r²SCAN+rVV10 run on CIPS (CuInP₂S₆) (space group No. 9) finished: theoretical density = 3.41 g/cm³, energy relative to the most stable decomposition products = 1 meV atom⁻¹, cohesive energy per atom = 3.69 eV per atom
r2SCAN run on PaUTi (space group P6/mmm) finished: theoretical density = 14.48 g/cm³, cohesive energy per atom = 5.53 eV per atom, electronic DOS g(EF) = 0.828 per eV per atom
PBE0 run on RbTlEr₄Ta₂W₄O₂₄ (space group No. 5) finished: theoretical density = 8.29 g/cm³, energy relative to the most stable decomposition products = 50 meV atom⁻¹
r²SCAN+rVV10 run on Sr₃LaGe₄O₁₂ (space group No. 229) finished: theoretical density = 6.44 g/cm³, energy relative to the most stable decomposition products = 73 meV atom⁻¹, cohesive energy per atom = 5.60 eV per atom, electronic DOS g(EF) = 0.04 per eV per atom
r²SCAN+rVV10 run on Er₁₅Ga₂Si₁₄ (space group No. 71) finished: theoretical density = 7.90 g/cm³, energy relative to the most stable decomposition products = 9 meV atom⁻¹, electronic DOS g(EF) = 0.45 per eV per atom
r²SCAN+rVV10 run on Mg₂CdAs₂ (space group No. 164) finished: theoretical density = 4.75 g/cm³, energy relative to the most stable decomposition products = 59 meV atom⁻¹, cohesive energy per atom = 2.73 eV per atom
r²SCAN+rVV10 run on Ca₉Sn₃Si₄O₁₆I₈ (space group No. 1) finished: theoretical density = 4.46 g/cm³, energy relative to the most stable decomposition products = 28 meV atom⁻¹, cohesive energy per atom = 5.26 eV per atom
r2SCAN run on Hf₃C₂N (space group No. 164) finished: theoretical density = 12.99 g/cm³, energy relative to the most stable decomposition products = 7 meV atom⁻¹, cohesive energy per atom = 7.94 eV per atom, electronic DOS g(EF) = 0.15 per eV per atom